Computed values

PBEsol gives In2O3 (Pbcn) a formation energy per atom of -1.65 eV atom⁻¹. As measured, In2O3 (bixbyite, Ia-3) has a formation enthalpy of -1.92 eV/atom.